DFT results

Q: What does r2SCAN+rVV10 give for a surface O atom (bonded to 2 Al, and to Al of the adsorbate; 0.1 Å below the adsorbate-free surface's top heavy atom) beside the adsorbed product of the step O-H* + Al(OiPr)3 → O-Al(OiPr)2* + iPrOH on (0001)-oriented α-Al₂O₃ with its surface hydroxylated to 15.3 bridging OH per nm² (coverage 0.73 per nm²) (remark: the product may have lower forms)?
A: The length of the shortest oxygen–aluminum bond is 1.78 angstrom, the d_max(O–Al) is 1.86 angstrom and the bond length between surface O and adsorbate Al is 1.73 angstrom.